Relaxed structures from a DFT study of interstitial B at the Si core of the Frank partial of vacancy type in SiC (P63mc)

They can include metastable forms and reference structures, such as a clean host or a free molecule. Learned potentials proposed many of the starting structures, and made any amorphous part.

The defect in the dipole's cell (BC360Si360, charge -1), relaxed in r2SCAN:
721
Lattice="15.9459 -19.0004 0.0069 16.0182 19.0004 0.1043 0 0 12.3107" pbc="T T T"
C 15.937 -9.068 0.032
C 14.195 -6.481 0.045
Si 24.8 -8.04 0.065
C 19.476 -6.555 0.06
Si 15.981 -5.928 0.058
Si 21.231 -5.875 0.066
C 16.026 -4.059 0.084
C 21.237 -4.019 0.079
C 10.707 -3.704 0.06
Si 17.79 -3.439 0.084
Si 22.975 -3.351 0.093
Si 12.546 -3.334 0.088
C 17.861 -1.567 0.103
C 23.069 -1.504 0.13
Si 16.125 -0.937 0.121
Si 21.321 -0.928 0.122
C 16.12 0.927 0.134
Si 19.562 1.545 0.135
C 8.985 2.863 0.114
C 24.697 3.17 0.11
C 14.29 3.407 0.138
C 19.496 3.415 0.11
Si 26.534 3.489 0.115
Si 10.73 3.744 0.141
Si 21.261 3.966 0.102
Si 16.031 4.051 0.12
C 26.597 5.364 0.114
C 10.686 5.601 0.107
Si 7.117 5.745 0.064
C 21.28 5.837 0.088
C 16.009 5.924 0.102
Si 12.456 6.37 0.106
Si 17.772 6.561 0.093
C 7.127 7.651 0.063
C 12.467 8.247 0.091
Si 10.659 8.678 0.084
Si 15.995 9.065 0.084
C 10.664 10.559 0.069
C 12.685 -1.51 0.161
Si 10.976 -0.869 0.217
C 21.32 0.914 0.151
Si 14.386 1.548 0.17
C 11.037 0.918 0.274
Si 9.219 1.023 0.388
Si 6.357 0.228 1.227
C 7.999 -3.317 1.408
Si 4.463 -2.31 1.429
C 4.5 -0.361 1.358
C 16.786 -16.759 1.489
C 18.619 -14.204 1.527
C 13.234 -14.032 1.516
Si 15.031 -13.488 1.525
Si 20.406 -13.521 1.55
C 15.044 -11.566 1.547
C 9.723 -11.063 1.538
Si 13.289 -10.81 1.546
C 7.944 -8.377 1.509
Si 11.515 -8.137 1.544
C 6.167 -5.674 1.481
Si 7.971 -5.223 1.466
C 2.639 -2.911 1.463
Si 0.809 0.314 1.459
Si 27.215 0.481 1.525
C 6.349 2.283 1.481
Si 2.665 2.874 1.48
C 20.402 -11.591 1.574
Si 18.608 -10.999 1.564
C 18.598 -9.1 1.579
C 13.268 -8.919 1.559
C 23.926 -8.751 1.603
Si 16.83 -8.456 1.576
Si 22.119 -8.31 1.594
C 16.841 -6.568 1.595
C 22.117 -6.446 1.604
C 11.519 -6.257 1.556
Si 18.607 -5.94 1.601
Si 13.339 -5.827 1.586
Si 23.87 -5.723 1.613
C 18.637 -4.07 1.62
C 13.394 -3.979 1.623
C 23.847 -3.913 1.62
Si 15.178 -3.417 1.627
Si 20.386 -3.411 1.622
Si 9.816 -3.009 1.602
Si 25.489 -2.969 1.608
C 29.146 -3.003 1.626
C 20.454 -1.553 1.647
Si 24.191 -1.106 1.601
Si 18.709 -0.939 1.649
C 30.933 -0.325 1.598
C 25.281 0.418 1.581
C 27.366 2.533 1.584
Si 29.184 3.021 1.6
Si 8.036 3.306 1.628
Si 23.867 3.814 1.641
Si 18.639 4.049 1.647
C 8.028 5.215 1.615
C 23.926 5.666 1.631
C 13.369 5.836 1.647
C 18.639 5.926 1.633
Si 25.742 6.049 1.645
Si 9.776 6.094 1.639
Si 15.124 6.529 1.639
Si 20.416 6.498 1.626
C 9.797 7.977 1.625
Si 7.982 8.372 1.605
C 15.123 8.414 1.625
C 20.418 8.385 1.617
Si 23.988 8.734 1.625
Si 13.328 8.932 1.627
Si 18.657 9.067 1.618
C 13.32 10.83 1.614
C 18.646 10.967 1.608
Si 11.511 11.296 1.606
Si 22.202 11.415 1.606
Si 16.863 11.619 1.609
C 11.498 13.213 1.599
C 16.851 13.54 1.599
Si 13.236 14.051 1.612
Si 18.645 14.164 1.588
Si 14.993 16.727 1.593
C 15.268 -1.554 1.661
Si 13.544 -0.915 1.696
C 13.559 0.926 1.72
C 18.676 0.924 1.653
Si 16.947 1.559 1.668
C 11.674 3.32 1.69
C 16.889 3.435 1.658
C 22.085 3.357 1.657
Si 13.406 3.986 1.673
C 9.947 -1.178 1.787
Si 11.822 1.506 1.785
Si 22.163 1.501 1.777
C 8.762 -0.07 2.038
C 7.284 -0.562 2.61
Si 7.183 -2.511 2.903
Si 3.573 0.301 2.933
C 14.041 -16.698 3.035
Si 15.87 -16.104 3.034
Si 8.848 -7.844 3.047
C 8.834 -5.945 3.023
Si 5.316 -4.951 3.014
C 5.351 -3.006 2.976
C 1.733 -0.333 2.982
C 3.588 2.233 3.01
Si 5.404 2.905 3.03
C 15.913 -14.176 3.06
Si 17.711 -13.56 3.07
Si 12.376 -13.298 3.062
C 17.717 -11.64 3.096
C 12.382 -11.378 3.077
Si 15.942 -10.97 3.092
Si 21.265 -10.889 3.121
Si 10.635 -10.555 3.076
C 15.935 -9.074 3.108
C 21.252 -9.002 3.128
C 10.604 -8.664 3.079
Si 14.179 -8.361 3.103
Si 19.473 -8.438 3.122
Si 24.801 -8.047 3.147
C 19.479 -6.552 3.138
C 14.194 -6.484 3.123
C 24.805 -6.181 3.149
Si 15.98 -5.929 3.136
Si 21.236 -5.87 3.143
Si 10.661 -5.566 3.094
Si 26.522 -5.266 3.148
C 10.707 -3.703 3.137
C 26.49 -3.338 3.147
Si 28.168 -2.354 3.136
C 28.077 -0.284 3.111
Si 29.965 0.344 3.126
Si 24.412 1.258 3.085
C 5.383 4.868 3.081
Si 7.117 5.744 3.142
C 7.127 7.65 3.141
C 10.666 10.556 3.147
C 21.305 10.845 3.146
C 15.979 10.966 3.15
Si 19.541 11.579 3.144
C 14.161 13.465 3.148
C 19.535 13.499 3.128
Si 15.938 14.17 3.137
C 15.92 16.099 3.128
Si 17.739 16.741 3.106
C 16.023 -4.06 3.162
C 21.247 -4.008 3.155
Si 17.787 -3.44 3.162
Si 12.546 -3.333 3.166
Si 22.987 -3.32 3.153
C 17.851 -1.569 3.184
C 12.685 -1.508 3.239
C 23.134 -1.426 3.155
Si 16.118 -0.935 3.2
Si 21.33 -0.914 3.18
C 16.104 0.929 3.211
C 21.188 0.908 3.222
Si 14.376 1.549 3.247
Si 19.49 1.547 3.206
C 8.985 2.863 3.191
C 24.695 3.09 3.155
Si 26.534 3.312 3.153
C 14.285 3.408 3.215
C 19.474 3.42 3.189
Si 10.73 3.743 3.219
Si 21.236 3.986 3.186
Si 16.025 4.052 3.197
C 26.597 5.251 3.161
C 10.686 5.601 3.185
C 16.007 5.925 3.179
C 21.268 5.851 3.169
Si 23.067 6.331 3.167
Si 12.456 6.368 3.184
Si 17.769 6.564 3.171
C 12.468 8.244 3.168
C 23.071 8.21 3.162
C 17.768 8.456 3.159
Si 10.661 8.676 3.162
Si 21.319 8.953 3.156
Si 15.993 9.066 3.162
Si 14.18 11.534 3.153
Si 10.976 -0.869 3.295
C 11.038 0.919 3.351
Si 9.22 1.023 3.465
Si 6.357 0.228 4.303
C 4.5 -0.361 4.434
Si 7.972 -5.223 4.543
C 7.999 -3.317 4.485
C 2.639 -2.911 4.537
Si 4.464 -2.31 4.505
Si 0.792 0.316 4.53
C 16.783 -16.759 4.567
C 18.617 -14.205 4.604
C 13.23 -14.04 4.598
Si 15.027 -13.492 4.604
Si 20.405 -13.522 4.627
C 15.041 -11.571 4.625
C 9.727 -11.094 4.606
Si 18.607 -11 4.64
Si 13.284 -10.821 4.621
C 13.266 -8.926 4.634
C 7.947 -8.382 4.585
Si 11.517 -8.136 4.62
C 11.52 -6.256 4.633
C 6.168 -5.676 4.559
C 6.349 2.283 4.559
Si 2.663 2.873 4.558
C 20.401 -11.593 4.652
C 18.598 -9.1 4.656
C 23.925 -8.755 4.681
Si 16.83 -8.458 4.652
Si 22.119 -8.31 4.671
C 16.841 -6.569 4.671
C 22.118 -6.444 4.681
Si 18.608 -5.94 4.679
Si 13.339 -5.826 4.662
Si 23.867 -5.715 4.684
C 18.638 -4.07 4.697
C 13.394 -3.978 4.701
C 23.841 -3.898 4.689
Si 15.177 -3.416 4.705
Si 20.388 -3.411 4.696
Si 9.817 -3.009 4.679
Si 25.486 -2.961 4.687
C 29.118 -2.949 4.679
C 15.264 -1.553 4.741
C 20.464 -1.558 4.708
Si 24.2 -1.082 4.69
Si 18.709 -0.939 4.72
C 30.899 -0.317 4.662
C 25.233 0.473 4.677
Si 27.164 0.516 4.678
C 18.636 0.922 4.732
Si 22.129 1.487 4.74
Si 16.923 1.559 4.75
C 27.364 2.512 4.689
Si 29.181 3.017 4.687
Si 8.036 3.306 4.706
C 16.879 3.436 4.737
C 22.074 3.358 4.714
Si 23.867 3.775 4.699
Si 18.627 4.053 4.724
C 8.028 5.215 4.693
C 23.926 5.639 4.698
C 13.369 5.836 4.726
C 18.633 5.929 4.712
Si 25.748 5.998 4.702
Si 9.776 6.094 4.717
Si 15.124 6.529 4.718
Si 20.409 6.506 4.705
C 9.797 7.976 4.703
Si 7.982 8.369 4.683
C 15.123 8.413 4.704
C 20.413 8.39 4.696
Si 23.991 8.727 4.698
Si 13.329 8.93 4.704
Si 18.655 9.069 4.696
C 13.32 10.826 4.69
C 18.644 10.968 4.685
Si 11.512 11.293 4.686
Si 22.204 11.413 4.683
Si 16.863 11.62 4.686
C 11.499 13.209 4.68
C 16.852 13.54 4.673
Si 13.225 14.072 4.678
Si 18.646 14.164 4.664
Si 14.979 16.742 4.662
Si 13.541 -0.914 4.775
C 13.558 0.927 4.802
C 11.674 3.32 4.769
Si 13.405 3.986 4.753
C 9.948 -1.177 4.864
Si 11.822 1.506 4.865
C 8.763 -0.07 5.115
C 7.284 -0.562 5.687
Si 7.183 -2.511 5.98
Si 3.572 0.3 6.006
C 14.04 -16.698 6.12
Si 15.87 -16.104 6.114
C 15.913 -14.176 6.138
Si 17.711 -13.56 6.147
Si 12.375 -13.298 6.141
Si 10.635 -10.555 6.142
C 10.603 -8.664 6.15
Si 8.848 -7.843 6.123
C 8.834 -5.945 6.1
Si 5.316 -4.951 6.091
C 5.351 -3.006 6.053
C 1.732 -0.333 6.05
C 3.588 2.233 6.087
Si 5.404 2.905 6.107
C 17.717 -11.64 6.173
C 12.382 -11.378 6.158
Si 15.942 -10.97 6.168
Si 21.264 -10.889 6.198
C 15.935 -9.074 6.184
C 21.252 -9.002 6.205
Si 14.179 -8.361 6.176
Si 19.473 -8.438 6.199
Si 24.801 -8.047 6.221
C 19.479 -6.552 6.216
C 14.194 -6.484 6.198
C 24.804 -6.181 6.22
Si 15.98 -5.929 6.212
Si 21.236 -5.87 6.22
Si 10.661 -5.566 6.171
Si 26.521 -5.265 6.225
C 16.023 -4.06 6.239
C 21.247 -4.008 6.231
C 10.707 -3.703 6.215
Si 17.786 -3.44 6.239
Si 12.546 -3.333 6.244
Si 22.986 -3.318 6.226
C 26.489 -3.337 6.226
Si 28.167 -2.354 6.223
C 23.132 -1.424 6.23
Si 21.328 -0.914 6.238
C 28.073 -0.285 6.24
Si 29.963 0.344 6.21
C 21.174 0.907 6.235
C 24.692 3.09 6.236
Si 26.531 3.309 6.233
Si 21.234 3.987 6.242
C 5.383 4.868 6.158
C 26.596 5.25 6.24
Si 7.117 5.744 6.219
C 21.267 5.852 6.241
Si 23.067 6.331 6.232
C 7.127 7.65 6.219
C 12.468 8.244 6.246
C 23.071 8.209 6.232
C 17.769 8.456 6.239
Si 10.661 8.676 6.24
Si 21.319 8.953 6.233
Si 15.993 9.066 6.24
C 10.666 10.556 6.226
C 21.305 10.845 6.223
C 15.979 10.966 6.227
Si 14.18 11.534 6.222
Si 19.541 11.579 6.221
C 14.161 13.464 6.208
C 19.535 13.499 6.205
Si 15.938 14.169 6.207
C 15.92 16.099 6.193
Si 17.738 16.74 6.177
C 17.851 -1.569 6.257
C 12.686 -1.508 6.318
Si 16.118 -0.935 6.278
C 16.103 0.929 6.301
Si 24.387 1.258 6.26
Si 14.376 1.549 6.332
Si 19.482 1.547 6.259
C 8.985 2.863 6.269
C 14.285 3.408 6.296
C 19.472 3.421 6.259
Si 10.73 3.743 6.298
Si 16.025 4.052 6.278
C 10.687 5.601 6.263
C 16.007 5.925 6.26
Si 12.457 6.368 6.262
Si 17.769 6.564 6.251
Si 10.976 -0.869 6.373
C 11.039 0.919 6.431
Si 9.22 1.023 6.544
Si 6.357 0.228 7.379
C 4.5 -0.361 7.509
C 16.785 -16.76 7.645
C 6.167 -5.674 7.637
Si 7.971 -5.223 7.621
C 7.999 -3.317 7.563
C 2.638 -2.911 7.612
Si 4.463 -2.31 7.581
Si 0.808 0.314 7.601
C 6.349 2.283 7.636
Si 2.665 2.874 7.636
C 18.619 -14.204 7.681
C 13.233 -14.032 7.68
Si 15.031 -13.488 7.682
Si 20.406 -13.521 7.705
C 15.044 -11.567 7.704
C 20.402 -11.591 7.73
C 9.723 -11.063 7.674
Si 18.608 -10.999 7.717
Si 13.289 -10.81 7.695
C 18.598 -9.1 7.732
C 13.268 -8.919 7.708
Si 16.83 -8.456 7.727
C 7.943 -8.377 7.662
Si 22.119 -8.31 7.748
Si 11.515 -8.137 7.695
C 16.841 -6.568 7.748
C 11.519 -6.257 7.71
Si 13.339 -5.827 7.739
C 29.146 -3.003 7.73
C 30.931 -0.326 7.725
Si 22.157 1.498 7.676
C 16.851 13.54 7.748
Si 13.236 14.051 7.743
Si 18.645 14.164 7.74
Si 14.992 16.726 7.73
C 23.926 -8.751 7.76
C 22.117 -6.445 7.758
Si 18.607 -5.94 7.756
Si 23.87 -5.721 7.756
C 18.636 -4.07 7.774
C 13.394 -3.979 7.778
C 23.846 -3.912 7.757
Si 15.179 -3.417 7.784
Si 20.385 -3.412 7.769
Si 9.816 -3.009 7.757
Si 25.487 -2.964 7.766
C 15.268 -1.554 7.82
C 20.451 -1.555 7.771
Si 24.185 -1.099 7.78
Si 18.707 -0.939 7.792
C 25.273 0.424 7.778
Si 27.209 0.481 7.833
C 18.668 0.924 7.814
Si 16.942 1.559 7.834
C 27.365 2.533 7.794
Si 29.183 3.02 7.773
Si 8.036 3.306 7.783
C 11.674 3.32 7.848
C 16.888 3.436 7.817
C 22.081 3.358 7.769
Si 23.863 3.811 7.755
Si 13.406 3.986 7.833
Si 18.638 4.05 7.802
C 8.028 5.215 7.77
C 23.925 5.665 7.766
C 13.369 5.836 7.805
C 18.638 5.926 7.791
Si 25.74 6.049 7.759
Si 9.776 6.094 7.795
Si 15.124 6.529 7.797
Si 20.416 6.499 7.784
C 9.797 7.977 7.78
Si 7.982 8.372 7.761
C 15.123 8.414 7.782
C 20.418 8.385 7.775
Si 23.988 8.734 7.77
Si 13.328 8.932 7.781
Si 18.657 9.068 7.775
C 13.32 10.829 7.765
C 18.646 10.967 7.763
Si 11.511 11.296 7.765
Si 22.202 11.416 7.76
Si 16.863 11.618 7.762
C 11.498 13.213 7.76
C 9.946 -1.178 7.942
Si 13.544 -0.915 7.854
C 13.56 0.926 7.885
Si 11.823 1.506 7.945
C 8.762 -0.07 8.193
C 7.283 -0.562 8.765
C 5.349 -3.006 9.13
Si 7.182 -2.511 9.058
C 1.741 -0.334 9.127
Si 3.577 0.3 9.083
C 14.037 -16.713 9.203
Si 15.873 -16.106 9.193
C 15.917 -14.174 9.216
Si 17.714 -13.559 9.223
Si 12.393 -13.256 9.216
C 17.719 -11.639 9.25
C 12.393 -11.349 9.235
Si 15.947 -10.962 9.244
Si 10.635 -10.549 9.221
C 10.602 -8.661 9.229
Si 8.847 -7.842 9.2
C 8.833 -5.944 9.177
Si 10.661 -5.567 9.248
Si 5.315 -4.95 9.168
C 3.59 2.234 9.164
Si 5.405 2.906 9.185
C 5.384 4.869 9.236
Si 21.265 -10.886 9.277
C 15.937 -9.068 9.26
C 21.253 -8.998 9.284
Si 14.18 -8.357 9.254
Si 19.472 -8.439 9.278
Si 24.8 -8.039 9.302
C 19.476 -6.555 9.294
C 14.195 -6.481 9.276
C 24.803 -6.168 9.302
Si 15.981 -5.928 9.289
Si 21.231 -5.875 9.297
Si 26.521 -5.254 9.309
C 16.026 -4.059 9.317
C 21.237 -4.019 9.307
C 10.707 -3.704 9.292
Si 17.79 -3.439 9.317
Si 12.546 -3.334 9.322
Si 22.974 -3.349 9.285
C 26.499 -3.314 9.31
Si 28.242 -2.433 9.28
C 17.861 -1.567 9.338
C 23.067 -1.502 9.257
Si 21.317 -0.926 9.295
C 28.242 -0.483 9.337
Si 30.042 0.301 9.288
C 21.303 0.914 9.294
Si 19.554 1.546 9.326
C 8.985 2.863 9.347
C 24.696 3.174 9.284
C 19.494 3.416 9.337
Si 26.532 3.49 9.27
Si 21.259 3.967 9.324
C 26.597 5.365 9.287
C 10.686 5.601 9.341
Si 7.117 5.745 9.297
C 21.279 5.838 9.323
C 16.009 5.924 9.338
Si 23.074 6.334 9.311
Si 12.456 6.37 9.34
Si 17.772 6.562 9.329
C 7.127 7.651 9.297
C 12.467 8.247 9.324
C 23.075 8.212 9.312
C 17.77 8.454 9.317
Si 10.659 8.678 9.317
Si 21.321 8.953 9.311
Si 15.995 9.065 9.318
C 10.664 10.559 9.303
C 21.305 10.845 9.301
C 15.981 10.965 9.304
Si 14.182 11.531 9.301
Si 19.541 11.579 9.299
C 14.164 13.459 9.288
C 19.533 13.5 9.283
Si 15.94 14.165 9.285
C 15.926 16.094 9.27
Si 17.743 16.739 9.255
C 12.685 -1.509 9.396
Si 16.125 -0.937 9.358
C 16.119 0.928 9.381
Si 24.862 1.336 9.362
Si 14.385 1.548 9.411
C 14.29 3.407 9.374
Si 10.73 3.744 9.375
Si 16.031 4.051 9.356
Si 10.976 -0.869 9.451
C 11.037 0.918 9.509
Si 9.219 1.023 9.622
Si 6.357 0.228 10.458
C 7.998 -3.317 10.64
C 4.5 -0.36 10.589
C 16.792 -16.761 10.722
C 7.944 -8.376 10.741
C 6.166 -5.674 10.714
Si 7.97 -5.222 10.699
C 2.638 -2.91 10.692
Si 4.463 -2.31 10.66
Si 0.827 0.311 10.685
C 6.349 2.283 10.714
Si 2.668 2.875 10.713
C 18.62 -14.203 10.759
C 13.263 -13.98 10.753
Si 15.048 -13.462 10.759
Si 20.407 -13.52 10.783
C 20.402 -11.591 10.807
C 15.056 -11.549 10.781
C 9.725 -11.061 10.762
Si 18.608 -10.999 10.796
Si 13.296 -10.799 10.776
C 18.597 -9.101 10.811
C 13.27 -8.912 10.789
C 23.926 -8.75 10.837
Si 16.829 -8.455 10.807
Si 22.123 -8.301 10.827
Si 11.515 -8.136 10.775
C 16.841 -6.567 10.827
C 22.126 -6.429 10.836
C 11.519 -6.256 10.788
Si 18.608 -5.939 10.834
Si 13.339 -5.827 10.818
Si 23.881 -5.686 10.839
C 23.862 -3.849 10.844
Si 9.816 -3.01 10.835
C 29.163 -3.02 10.833
Si 25.502 -2.858 10.842
Si 23.913 -1.058 10.848
C 30.97 -0.337 10.817
B 27.834 -0.145 10.83
C 23.843 0.758 10.848
Si 26.604 1.272 10.832
C 27.366 2.936 10.845
Si 29.206 3.086 10.842
C 8.028 5.216 10.848
Si 7.982 8.373 10.838
C 13.322 10.829 10.845
C 18.646 10.966 10.841
Si 11.512 11.295 10.841
Si 22.202 11.416 10.838
Si 16.863 11.618 10.841
C 11.503 13.208 10.835
C 16.85 13.539 10.829
Si 13.244 14.042 10.833
Si 18.645 14.164 10.819
Si 15.007 16.716 10.817
C 18.641 -4.067 10.852
C 13.395 -3.979 10.856
Si 15.179 -3.417 10.861
Si 20.393 -3.409 10.851
C 15.268 -1.555 10.896
C 20.476 -1.544 10.864
Si 13.544 -0.916 10.93
Si 18.724 -0.94 10.876
C 18.721 0.926 10.89
Si 22.132 1.457 10.87
Si 16.971 1.558 10.907
Si 8.035 3.306 10.861
C 11.675 3.32 10.924
C 22.106 3.32 10.867
C 16.897 3.434 10.893
Si 23.878 3.809 10.854
Si 13.407 3.986 10.909
Si 18.647 4.044 10.88
C 23.929 5.661 10.855
C 13.369 5.837 10.881
C 18.643 5.922 10.868
Si 9.775 6.095 10.872
Si 25.745 6.054 10.857
Si 15.125 6.529 10.874
Si 20.42 6.495 10.86
C 9.796 7.978 10.858
C 15.123 8.414 10.859
C 20.42 8.383 10.852
Si 23.989 8.736 10.853
Si 13.329 8.933 10.859
Si 18.659 9.066 10.852
C 9.946 -1.178 11.02
C 13.56 0.925 10.958
Si 11.823 1.506 11.02
C 8.761 -0.07 11.271
C 7.283 -0.562 11.843
Si 7.182 -2.511 12.136
Si 5.315 -4.95 12.247
C 5.349 -3.006 12.209
C 1.742 -0.334 12.216
Si 3.577 0.301 12.166
C 3.59 2.234 12.243
C 14.037 -16.712 12.262
Si 15.873 -16.106 12.265
C 15.917 -14.174 12.292
Si 17.714 -13.559 12.304
Si 12.393 -13.256 12.298
C 17.72 -11.639 12.33
C 12.394 -11.349 12.311
Si 15.948 -10.962 12.326
Si 10.636 -10.549 12.307
C 10.602 -8.661 12.31
Si 14.18 -8.357 12.336
Si 8.847 -7.842 12.28
C 8.833 -5.944 12.255
Si 10.661 -5.567 12.327
C 28.242 -0.483 12.321
Si 24.88 1.335 12.313
Si 5.405 2.906 12.263
C 5.384 4.869 12.314
Si 17.743 16.74 12.339
Si 21.265 -10.886 12.353
C 21.253 -8.998 12.359
Si 19.472 -8.439 12.355
C 24.804 -6.168 12.377
Si 26.522 -5.255 12.374
C 26.5 -3.314 12.372
Si 28.242 -2.433 12.389
Si 30.043 0.302 12.356
Si 23.074 6.335 12.398
C 23.075 8.212 12.393
C 17.77 8.454 12.392
Si 21.321 8.953 12.389
C 21.305 10.845 12.379
C 15.981 10.965 12.383
Si 14.182 11.531 12.385
Si 19.541 11.579 12.377
C 14.164 13.46 12.379
C 19.533 13.5 12.361
Si 15.94 14.165 12.37
C 15.926 16.094 12.361
